Computed values

When IrF5(ads) on Ir(211) is calculated with RPBE//rev-vdW-DF2 (remark: the same calculation in rev-vdW-DF2 missed its lab check), the chemisorption or physisorption energy (negative if bound) is -2.90 eV and the formation energy, ΔE_form, using solid Ir, HF gas and H2 gas as references is 3.22 eV.
We ran r2SCAN+rVV10 on polar orthorhombic (Pca21) ZrO2 with Zn on 3.12% of the cation sites and compensating vacancies on 1.56% of the O sites ((001) film, biaxial strain ε = 0%, one quasi-random cation arrangement in a Zr31ZnO63 cell) (remark: not checked against measurements) and found that its a lattice parameter is 5.264 Å, its b-axis lattice parameter is 5.058 Å and its c is 5.095 Å.
We ran optB88-vdW//r2SCAN+rVV10 on the reaction O-H* + Hf(NMe2)4 → O-Hf(NMe2)3* + HNMe2 (Hf(NMe2)4 = tetrakis(dimethylamido)hafnium) at a full inhibitor layer of acetic acid (bound by AcOH + OH* → C2H3O2* + H2O; 4.5 per nm²), less one molecule per cell, on hydroxylated m-ZrO2(-111) with 4.5 bridging OH/nm² (1.33 nm² of surface per supercell) (remark: not checked against measurements) and found that its energy change of reaction from isolated reactants to adsorbed products is -1.61 eV and its ΔE, separated reactants → separated products is -1.98 eV.
We ran rev-vdW-DF2 on substitutional N on the Se sublattice next to an adjacent V_Se in the same Se sublayer of unsupported monolayer 2H-MoSe2 (remark: such values missed their lab check) and found that its trap level Et − Ev (1-/2-) is 2.21 eV, its trap depth Ec − Et (1-/2-) is -0.72 eV and its ε(-1/-2) vs. vacuum is -3.32 eV.
When the initial uptake of tetrakis(dimethylamido)zirconium after the inhibitor bis(dimethylamino)dimethylsilane (100 Pa; a layer with a one-molecule gap in each cell wherever it stays) on bare Cu(111) versus amorphous SiO2 with 4.1 OH per nm² (precursor at 10 Pa) is calculated with transition-state theory on rev-vdW-DF2//r2SCAN+rVV10 (no better than guessing on published processes) (remark: this method missed its lab check on sticking probabilities; first steps on ideal surfaces, not a film's selectivity; one patch of a glass that a learned potential made; the slab has a lower form; this approach missed its lab check on selectivity; uptake on Cu(111) may be too high; uptake on SiO2 may be too high), the log10 of the relative uptake rate on Cu(111) versus SiO2 at 150 °C is -0.1 and the log10 of the relative uptake rate on Cu(111) versus SiO2 at 250 °C is -1.1.
We ran detailed balance with unit sticking on rev-vdW-DF2 on iodine adatom on the (100) face of CoSi with both cobalt and silicon in the terminating layer (remark: this method missed its lab check on binding energies) and found that its log10 k_des(200 °C) in s⁻¹ is -14.5, its log10 k_des(300 °C) in s⁻¹ is -9.5 and its log10 k_des(400 °C) in s⁻¹ is -6.1.
We ran scalar-relativistic r2SCAN on an isolated pair of neutral F and Na atoms (lowest electronic state found, classical scattering by the repulsive part of the potential, Na striking F at rest, by laboratory energy) (remark: not checked against measurements) and found that its nuclear stopping power per unit atomic number density at 221 eV is 207 eV Å², its nuclear stopping power per unit atomic number density at 663 eV is 306 eV Å², its nuclear stopping power per unit atomic number density at 2210 eV is 446 eV Å² and its nuclear stopping power per unit atomic number density at 6630 eV is 514 eV Å².
When a freestanding (110)-oriented HfO2 thin film 3 cation layers thick, cut from the ferroelectric orthorhombic Pca2_1 phase (c as the polar axis, unpassivated) is calculated with HSE06 on r2SCAN+rVV10 geometries (remark: not checked against measurements; it may have no barrier to the lower form; only metastable; the k-mesh can miss a band edge), the energy from the valence band maximum to the vacuum level (average of both surfaces) is 5.81 eV, the χ (mean of both faces) is 1.73 eV and the calculated bandgap energy (counting any surface states) is 4.08 eV.
We ran transition-state theory with Eckart tunneling on PW6B95-D3(BJ)//ωB97X-D3(BJ) on the gas-phase oxidative addition Ru(C2H5)Cp(CO) + HCl → RuH(C2H5)CpCl(CO) (remark: the same calculation in ωB97M-V missed its lab check on rates; may be far slower at low pressure) and found that its log10(k∞/cm³ molecule⁻¹ s⁻¹) at 100 °C is -17.1, its log10(k∞/cm³ molecule⁻¹ s⁻¹) at 200 °C is -16.1, its log10(k∞/cm³ molecule⁻¹ s⁻¹) at 300 °C is -15.4 and its log10(k∞/cm³ molecule⁻¹ s⁻¹) at 400 °C is -14.9.
When an isolated neutral H–Ca atom pair (lowest potential curve found, separated-atom asymptote set to zero) is calculated with scalar-relativistic ωB97M-V (remark: not checked against measurements), the interatomic potential energy U(r) at r = 0.6 Å is 42.42 eV, the interatomic potential energy U(r) at r = 0.7 Å is 26.61 eV, the interatomic potential energy U(r) at r = 0.8 Å is 17.49 eV, the interatomic potential energy U(r) at r = 0.9 Å is 11.70 eV, the interatomic potential energy U(r) at r = 1 Å is 7.776 eV and the interatomic potential energy U(r) at r = 1.1 Å is 4.967 eV.
When a tin-on-selenium substitution in alpha-GeSe [Pnma] is calculated with HSE, the nearest-neighbor Sn-Ge distance (charge state 0) is 2.67 Å, the Sn displacement from the ideal lattice site, charge state 0 is 0.08 Å, the nearest-neighbor Sn-Ge distance (charge state -1) is 2.68 Å, the Sn displacement from the ideal lattice site, charge state -1 is 0.13 Å, the nearest-neighbor Sn-Ge distance (charge state -2) is 2.66 Å and the Sn displacement from the ideal lattice site, charge state -2 is 0.08 Å.
When the etch step *AlCl + *OH + HCl(g) → *AlCl-Cl + H2O(g) (HCl turning OH into H2O) on chlorinated α-Al2O3(0001), with 5.1 terminal Cl and 5.1 bridging OH per nm² (periodic surface cell, 1.37 nm² in area) is calculated with ωB97M-V//r2SCAN+rVV10 (remark: not checked against measurements; includes a rearrangement after desorption), the effective activation energy Ea,eff (largest uphill climb from any state to a later one, desorption included) is 1.53 eV.
When the dipolar dissociation (DD) channel e⁻ + SnF2Cl → F⁻ + [SnFCl]⁺ + e⁻ (gas phase) is calculated with B2GP-PLYP-D3(BJ)//ωB97X-D3(BJ) (remark: not checked against measurements), the thermodynamic energy threshold E_thr at 0 K is 9.76 eV.
We ran ωB97M-V/SMD//B3LYP-D4 with no outer waters on the displacement of H2O from [Ir(NH3)4(H2O)2]³⁺ by NH3 to form [Ir(NH3)5(H2O)]³⁺ in aqueous solution (remark: this method missed its lab check; the method's mean absolute error on like measurements is 8.1 log units) and found that its lg K for complex formation at 25 °C is 11.6 and its standard Gibbs free energy change for the reaction at 25 °C is -66.0 kJ mol⁻¹.
When a metal-ferroelectric-metal stack of (001)-oriented Pca2_1 HfO2 and Si-terminated CoSi2(001) at zero bias (8 cation layers, fluorite (C1) CoSi2 pseudomorphic to the film, single ferroelectric domain, abrupt junctions, P relative to centrosymmetric cubic fluorite) is calculated with r2SCAN+rVV10 (remark: this method missed its lab check; the electrode is strained by up to 5.6%; includes any change in the interface's bonding), the electron barrier with polarization pointing away from the electrode minus that with it pointing toward the electrode is 0.10 eV, the electron barrier change ΔΦn upon switching, scaled to the thick-film limit (polarization away from the electrode minus toward it) is 0.10 eV and the screening length λ_eff is 0.008 Å.
When one H2O molecule on free-standing pristine monolayer InSe is calculated with rev-vdW-DF2 on r2SCAN+rVV10 geometries (remark: r2SCAN+rVV10 missed its lab check on the few such cases measured; bonds of the sheet break open; an electronic state is unsure; partly strain, at r2SCAN+rVV10's lattice constant), the height of the highest peak of the crossing energy profile above the well within the opening is 0.73 eV.